First-principles data

* SrCa3Hf4O12 [Pm]: r2SCANh net magnetic moment μ 0.0 Bohr magnetons per atom
* MgSb2 [Immm]: r2SCAN+rVV10 net magnetic moment μ 0.0 Bohr magnetons per atom